Simulation summary

amorphous InGaZnO4 of low density (4.75 g/cm³), 24 In atoms, defect-free, quenched sample 1 by r2SCAN (remark: not checked against measurements; a learned potential made the glass) => mean initial-state In 1s binding-energy shift (of the 18 bonded to 5 O, relative to the mean of all) -0.01 eV, mean initial-state In 1s binding-energy shift (of the 4 bonded to 6 O, relative to the mean of all) -0.10 eV
In-Ga-O in the amorphous phase (In:Ga at. ratio 2:1), 48 In atoms, defect-free, quenched sample 2 by r2SCAN (remark: not checked against measurements; a learned potential made the glass) => mean initial-state In 1s binding-energy shift (of the 3 bonded to 4 O, relative to the mean of all) 0.27 eV, mean initial-state In 1s binding-energy shift (of the 11 bonded to 5 O, relative to the mean of all) 0.09 eV, mean initial-state In 1s binding-energy shift (of the 30 bonded to 6 O, relative to the mean of all) -0.07 eV, mean initial-state In 1s binding-energy shift (of the 4 bonded to 7 O, relative to the mean of all) 0.08 eV
amorphous In-Ga-Zn oxide (In:Ga:Zn = 2:1:2), 28 In atoms, defect-free, quenched sample 4 by r2SCAN (remark: not checked against measurements; a learned potential made the glass) => mean initial-state In 1s binding-energy shift (of the 14 bonded to 5 O, relative to the mean of all) 0.05 eV, mean initial-state In 1s binding-energy shift (of the 13 bonded to 6 O, relative to the mean of all) -0.07 eV
non-crystalline In–Ga–Zn oxide with [In]:[Ga]:[Zn] = 1:3:6, 7 In atoms, defect-free, quenched sample 3 by r2SCAN (remark: not checked against measurements; a learned potential made the glass) => mean initial-state In 1s binding-energy shift (of the 5 bonded to 5 O, relative to the mean of all) 0.01 eV